compound & space group & method & density-of-states mass of the electrons [mₑ] & density-of-states mass of the holes [mₑ] & electrons' least distance to the next band, among the states near their edge [eV] & electron mass in the lightest direction [mₑ] & electron mass in the heaviest direction [mₑ] & distance from the electrons' edge to the other spin's [eV] \\
\hline
barium digermanate (BaGe$_{2}$O$_{5}$) & No. 15 & r2SCAN meta-GGA & 0.46 & 6.03 & 0.57 & 0.46 & 0.49 & 0.00 \\